r²SCAN gives the (100) surface of TiGeO4 [I-4m2] (7.4 Å film) an electron affinity of 4.2 eV. r2SCAN+rVV10 predicts that the (100) surface of Ba4AsBr5 [Immm] (4.9 Å film) has an electron affinity of 1.8 eV. BLYP gives In$_{2}$Te$_{3}$(10$\bar{1}$1) surface [R$\bar{3}$c] (9.2 Å slab) an electron affinity of 4.6 eV. r²SCAN gives the (100) surface of YCuSTe [P21/c] (12.4 Å film) an electron affinity of 3.6 eV. r²SCAN predicts that BiAgBa(100) surface [P4/nmm] (12.4 Å slab) has an electron affinity of 3.1 eV. vdW-DF-C09 predicts that BiSnCs(11$\bar{2}$0) surface [P6$_{3}$mc] (9.2 Å slab) has an electron affinity of 2.9 eV. r2SCAN+rVV10 gives a sheet of TlCuS [P4/nmm] (2 layers) an electron affinity of 2.6 eV. r2SCAN+D3(BJ)-ATM predicts that Mg$_{2}$SrO$_{3}$(010) surface [Immm] (6.2 Å slab) has an electron affinity of 1.5 eV. HSE06 predicts that a (110) film of Ba2CaTeO6 (about 12 Å thick, with S for the outermost O) has an electron affinity of 3.5 eV. r2SCAN+rVV10 gives a 2D form of PbCN$_{2}$ [Pnma] (1L) an electron affinity of 2.2 eV. LDA gives a 2D form of ordered Sb$_{2}$Se$_{0.5}$Te$_{2.5}$ [P2/m] (2 monolayers) an electron affinity of 4.5 eV. HSE12 predicts that GeO$_{2}$(100) surface [Pnma] (7.2 Å slab) has an electron affinity of 3.4 eV. HISS predicts that a 2D form of Sn$_{2}$HfS$_{6}$ [P$\bar{3}$1m] (2 monolayers) has an electron affinity of 5.6 eV. MVS gives a sheet of HfSn4S9Se an electron affinity of 5.5 eV. SCAN gives ordered Cd$_{0.5}$Hg$_{0.5}$S(11$\bar{2}$0) surface [R3m] (6.2 Å slab) an electron affinity of 4.4 eV. LDA gives a 2D form of AgNCO [P2$_{1}$/m] (3 monolayers) an electron affinity of 4.6 eV. PBEsol predicts that AlGa$_{2}$N$_{2}$P(100) surface [Imm2] (6.8 Å slab) has an electron affinity of 3.8 eV. HISS predicts that Al$_{2}$GaAs$_{3}$(100) surface [Pmn2$_{1}$] (12.1 Å slab) has an electron affinity of 4.0 eV. r2SCAN+D4 predicts that CuLaO$_{3}$(001) surface [P2$_{1}$/c] (12.5 Å slab) has an electron affinity of 3.7 eV. TASK gives V substituting for Hf (next to 2 S and 4 Se) in a sheet of Hf2Zr3S7Se3 (1 in 4) an electron affinity of 5.9 eV. PBEsol gives a (11$\bar{2}$0)-oriented slab of ScYRb$_{2}$S$_{4}$ (t ≈ 8 Å, outermost Rb atoms replaced with Cs) an electron affinity of 2.1 eV. HISS gives Cd$_{3}$SSe$_{2}$(010) surface [Cc] (12.7 Å slab) an electron affinity of 4.1 eV. HSE06 predicts that TiBaSe$_{3}$(11$\bar{2}$0) surface [P3m1] (9.0 Å slab) has an electron affinity of 2.9 eV. PBEsol gives ZnRbI$_{3}$(001) surface [C2/m] (5.8 Å slab) an electron affinity of 2.3 eV.